{"compound": "Sc₀.₇₅Mn₀.₂₅CoSi", "space_group": "Pnma, #62", "system": "chemically disordered alloy", "method": "r2SCAN", "average magnitude of the local Mn spin moment (atomic spheres) [Bohr magnetons]": 3.69, "average magnitude of the local Sc spin moment (atomic spheres) [Bohr magnetons]": 0.06, "average magnitude of the local Co spin moment (atomic spheres) [Bohr magnetons]": 0.42}
{"compound": "YAl7N8", "space_group": "Cm", "system": "N on Al's site, site 4b at 0.25 0.26 0.51", "method": "HSE06", "remark": "further charges may be stable", "(2-/3-) thermodynamic transition level above the valence band edge [eV]": 3.96, "(2-/3-) thermodynamic transition level below the conduction band edge [eV]": 0.57, "(3-/4-) thermodynamic transition level above the valence band edge [eV]": 4.31, "(3-/4-) thermodynamic transition level below the conduction band edge [eV]": 0.21}